Calculated properties

According to r²SCAN, a •N≡Si2Ga dangling bond with an added H, near the interface of Si3N4 on polar-face Al0.25Ga0.75N (interface 1, a-Si3N4 on the metal face of Al0.25Ga0.75N(0001), 1.1 Å into the Si3N4) (remark: one site in one model; a lower structure may be missing; the defect moves or rebonds away from this site; not checked against measurements) has a H binding energy, E_F at the bottom of the Al0.25Ga0.75N conduction band, reference interstitial H 5.7 Å into amorphous Si3N4, positive when bound of -0.52 eV.